Calculated properties

amorphous InZnO_x (In/Zn = 1/3), Zn atom (bonded to 5 O at 2.02 to 2.14 Å), defect-free quenched configuration #5 by r²SCAN with semicore states (remark: such values missed their lab check; a learned potential made the glass; the sign means little, as η is near 1) => ⁶⁷Zn NQCC (C_Q) -14.4 MHz
amorphous oxide with a metal composition of In:Ga:Zn = 1:4:1, Zn atom (bonded to 4 O; 3.21 Å from the defect) at interstitial H (charge -1; as H on metal; nearest metals Ga at 1.8 Å, In at 1.9 Å, Ga at 2.8 Å, Ga at 3.0 Å and Zn at 3.2 Å) by LAK on r²SCAN geometries (remark: such values missed their lab check; a learned potential made the glass; usually not the lowest form at this charge) => ⁶⁷Zn NQCC (C_Q) 20.3 MHz
amorphous In-Zn oxide (In:Zn = 1:5), Zn atom (bonded to 4 O; 3.57 Å from the defect) at an O vacancy holding one H (charge -1; as H on metal; the missing O was bonded to 2 In and 1 Zn; nearest metals In at 1.7 Å, Zn at 1.8 Å, In at 2.6 Å, Zn at 2.8 Å and In at 3.0 Å) by LAK on r²SCAN geometries (remark: such values missed their lab check; a learned potential made the glass; it may ionize in a larger cell; metals trap two of the electrons, and in HSE06 such forms are almost never as stable as charge +1) => ⁶⁷Zn NQCC (C_Q) 12.8 MHz
amorphous GaZnO_x (Ga/Zn = 5/1), Zn atom (bonded to 5 O; 3.53 Å from the defect) at an O vacancy (charge 0; the missing O was bonded to 3 Ga; nearest metals Ga at 1.5 Å, Ga at 1.6 Å, Ga at 2.3 Å, Ga at 3.4 Å and Ga at 3.4 Å) by LAK on r²SCAN geometries (remark: such values missed their lab check; a learned potential made the glass; the sign means little, as η is near 1) => ⁶⁷Zn NQCC (C_Q) 13.1 MHz
amorphous oxide with a metal composition of In:Ga:Zn = 3:2:1, Zn atom (bonded to 4 O; to 5 O without the defect; 3.97 Å from the defect) at interstitial H (charge -1; as H on metal; nearest metals Zn at 1.7 Å, In at 1.8 Å, In at 2.6 Å, In at 3.3 Å and Ga at 3.7 Å) by DFT (r2SCAN) (remark: such values missed their lab check; a learned potential made the glass; usually not the lowest form at this charge) => ⁶⁷Zn NQCC (C_Q) 47.0 MHz, quadrupolar asymmetry 0.55
amorphous InZnO_x (In/Zn = 1/2), Zn atom (bonded to 3 O at 1.91 to 1.93 Å), defect-free quenched configuration #4 by r²SCAN with semicore states (remark: such values missed their lab check; a learned potential made the glass) => ⁶⁷Zn NQCC (C_Q) 47.5 MHz
amorphous GaZnO_x (Ga/Zn = 1/1), Zn atom (bonded to 4 O at 1.92 to 2.03 Å), defect-free quenched configuration #6 by r²SCAN with semicore states (remark: such values missed their lab check; a learned potential made the glass) => ⁶⁷Zn NQCC (C_Q) 26.1 MHz
amorphous In-Ga-Zn oxide (In:Ga:Zn = 2:1:3), Zn atom (bonded to 4 O; to 5 O without the defect; 2.32 Å from the defect) at an O vacancy (charge 0; the missing O was bonded to 3 In and 1 Zn; nearest metals In at 1.9 Å, Zn at 2.3 Å, In at 2.4 Å, In at 2.5 Å and Zn at 2.8 Å) by DFT (r2SCAN) (remark: such values missed their lab check; a learned potential made the glass; it may ionize in a larger cell) => ⁶⁷Zn NQCC (C_Q) -20.5 MHz, quadrupolar asymmetry 0.37
amorphous oxide with a metal composition of In:Ga:Zn = 2:3:1, Zn atom (bonded to 4 O; 2.28 Å from the defect) at interstitial H (charge -1; as a hydroxyl; nearest metals Zn at 2.3 Å, Zn at 2.4 Å, Ga at 2.5 Å, Ga at 2.6 Å and Zn at 2.7 Å) by HSE06 on r²SCAN geometries (remark: such values missed their lab check; a learned potential made the glass; metals trap two of the electrons, and in HSE06 such forms are almost never as stable as charge +1) => ⁶⁷Zn NQCC (C_Q) -15.0 MHz
amorphous In-Ga-Zn oxide (In:Ga:Zn = 1:1:2), Zn atom (bonded to 4 O; 3.57 Å from the defect) at an O vacancy holding one H (charge -1; as H on metal; the missing O was bonded to 1 In, 1 Ga and 2 Zn; nearest metals In at 2.0 Å, Zn at 2.0 Å, Zn at 2.1 Å, Ga at 2.2 Å and Zn at 3.4 Å) by HSE06 on r²SCAN geometries (remark: such values missed their lab check; a learned potential made the glass; metals trap two of the electrons, and in HSE06 such forms are almost never as stable as charge +1) => ⁶⁷Zn NQCC (C_Q) -20.5 MHz
amorphous Ga-Zn oxide (Ga:Zn = 2:1), Zn atom (bonded to 4 O; 2.33 Å from the defect) at interstitial H (charge -1; as a hydroxyl; nearest metals Zn at 2.3 Å, Ga at 2.4 Å, Ga at 2.5 Å, Zn at 2.6 Å and Ga at 3.3 Å) by LAK on r²SCAN geometries (remark: such values missed their lab check; a learned potential made the glass; it may ionize in a larger cell; metals trap two of the electrons) => ⁶⁷Zn NQCC (C_Q) 33.2 MHz
amorphous In-Ga-Zn oxide (In:Ga:Zn = 2:1:1), Zn atom (bonded to 4 O; 2.53 Å from the defect) at interstitial H (charge +1; as a hydroxyl; nearest metals Zn at 2.5 Å, In at 2.6 Å, Zn at 2.7 Å, Ga at 2.9 Å and Zn at 2.9 Å) by HSE06 on r²SCAN geometries (remark: such values missed their lab check; a learned potential made the glass; includes a lasting rearrangement of the glass) => ⁶⁷Zn NQCC (C_Q) 22.6 MHz